Calculated properties

La7YO12 (C2/c) / HSE06 / E_form: -3.54 eV per atom
Hg2Ir2O7 (Fd-3m) / r2SCAN / E_form: -0.71 eV per atom
Ta2RuAu (I4/mmm) / r2SCAN / E_form: -0.20 eV per atom
CsTi4Ru4Os6Al4As2 (I4/mmm) / r2SCAN / E_form: -0.60 eV per atom
HfZrTa2N6 (Amm2) / r2SCAN / E_form: -1.52 eV per atom
OsTe2 (Pa-3) / r2SCAN+rVV10 / E_form: -0.15 eV per atom
CsHf10RhZn3Bi4 (P4mm) / r2SCAN / E_form: -0.31 eV per atom
ThZnSi2 (P-3m1) / r2SCAN / E_form: -0.47 eV per atom
RbSrSb (P4/nmm) / r2SCAN+rVV10 / E_form: -0.95 eV per atom
LiTa3O8 (C2/c) / r2SCAN / E_form: -3.04 eV per atom
BaInI3 (P6_3/m) / r2SCAN / E_form: -1.47 eV per atom
La3Ga3Mo2O12 (Ia-3d) / HSE06 / E_form: -2.55 eV per atom
Na2Hf3N4 (R-3m) / PBEsol / E_form: -1.40 eV per atom
Pa2C (P-3m1) / r2SCAN / E_form: -0.20 eV per atom
Pd3Pt3GeSb2 (P-62m) / LDA / E_form: -0.37 eV per atom
TiNb6Se13 (P6_3/m) / r2SCAN+rVV10 / E_form: -1.06 eV per atom
Ba6Mg2MnZrMo2O18 (I4/mmm) / r2SCAN+U / E_form: -2.93 eV per atom
Zr6Hg6C5 (P-3m1) / r2SCAN / E_form: -0.64 eV per atom
CsBaTa3Ru8In2Sn5 (Pmm2) / r2SCAN+rVV10 / E_form: -0.34 eV per atom
GeS (P21/m) / r2SCAN+rVV10 / E_form: -0.26 eV per atom; vs measured: GeS (orthorhombic, Pnma): formation enthalpy -69 kJ/mol
Ti7In2B12 (R-3m) / r2SCAN / E_form: -0.97 eV per atom
LaAg3O4 (Pm-3n) / r2SCAN / E_form: -1.24 eV per atom
Ba2Ga (Pnma) / r2SCAN+rVV10 / E_form: -0.32 eV per atom
Mg2CdZnS4 (I-42m) / r2SCAN / E_form: -1.27 eV per atom